First-principles data

We ran HSE06 ΔSCF on r2SCAN+rVV10 geometries on a C atom (bonded to 2 H and 2 C) of intact adsorbed EtCOOH on dried amorphous SiO2, with strained, exposed Si and 1.4 free OH per nm² (coverage 0.69 per nm²) (remark: not checked against measurements; one small patch, and a learned potential made the glass; the surface is metastable, as it has a lower form; at best metastable, as a reacted form is lower) and found that its core-level C 1s binding-energy shift (relative to C bonded to 2 H and 2 C in gaseous EtCOOH) is 0.65 eV.